{"formula": "TiPd3Au", "sg": "P-1, no. 2", "xc": "r²SCAN", "average Ti Bader charge [e]": 1.58, "average Pd Bader charge [e]": -0.34, "average Au Bader charge [e]": -0.56}
{"formula": "ZnCr5S8", "sg": "I-4m2", "xc": "r²SCAN", "average Zn Bader charge [e]": 0.98, "average Cr Bader charge [e]": 1.38, "average S Bader charge [e]": -0.99}
{"formula": "Zr4GeN2", "sg": "Cmcm, no. 63", "xc": "r²SCAN", "average Zr Bader charge [e]": 1.45, "average Ge Bader charge [e]": -1.87, "average N Bader charge [e]": -1.97}
{"formula": "Rb3Be2PaO6", "sg": "P-3m1", "xc": "r²SCAN", "average Rb Bader charge [e]": 0.84, "average Be Bader charge [e]": 1.74, "average Pa Bader charge [e]": 2.96, "average O Bader charge [e]": -1.49}
{"formula": "Tl2ScInO6", "sg": "R3, no. 146", "xc": "r²SCAN", "average Tl Bader charge [e]": 1.58, "average Sc Bader charge [e]": 2.13, "average In Bader charge [e]": 1.97, "average O Bader charge [e]": -1.21}
{"formula": "Ti4C2AsTe", "sg": "P-6m2, no. 187", "xc": "r²SCAN", "average Ti Bader charge [e]": 1.57, "average C Bader charge [e]": -2.05, "average As Bader charge [e]": -1.22, "average Te Bader charge [e]": -0.97}
{"formula": "TlPbHgCl5", "sg": "C2/c", "xc": "r²SCAN+rVV10", "average Tl Bader charge [e]": 0.78, "average Pb Bader charge [e]": 1.34, "average Hg Bader charge [e]": 0.90, "average Cl Bader charge [e]": -0.61}
{"formula": "Hf6TaSn", "sg": "Pm-3, no. 200", "xc": "r²SCAN", "average Hf Bader charge [e]": 0.51, "average Ta Bader charge [e]": -1.38, "average Sn Bader charge [e]": -1.67}